Al$_{2}$InSb$_{3}$ (Imm2, No. 44) by DFT-LDA → average electron effective mass 0.04 m0
FePdSrF$_{6}$ (P$\bar{3}$1c, No. 163) by PBE+U → magnetic moment 0.44 μ_B/atom
AgAu$_{8}$ (I4/mmm, No. 139), uniaxial [110] strain of -0.5% by HSE06 hybrid DFT → calculated E$_{g}$ 0.00 eV
Ga7P4Sb3 (R3m), +0.75% biaxial strain in the (11-20) plane by DFT (PBEsol) → energy difference ΔE with respect to the unstrained lattice 1.038 meV per atom, half-trace of the in-plane stress tensor (compression negative) 1.056 GPa
Zn$_{4}$Cd$_{2}$MgTe$_{7}$ (R3m, No. 160), +1.5% biaxial strain parallel to (0001) by r2SCAN meta-GGA → calculated E$_{g}$ 1.33 eV
tetragonal TiCaO$_{3}$ perovskite by MACE-MPA-0 (machine-learned potential) (remark: without LO-TO splitting) → maximum zone-center phonon frequency (no LO-TO splitting) 816 1/cm
ZnGeO$_{3}$ ilmenite by DFT (PBEsol) → directionally averaged hole effective mass (harmonic mean) 2.031 m0
Pd2S3 (R-3m) by PBEsol+DMFT → largest lasting magnetic moment of any d shell in the paramagnetic regime 0.074 Bohr magnetons, max. instantaneous d moment 0.974 Bohr magnetons, quasiparticle mass enhancement 1.074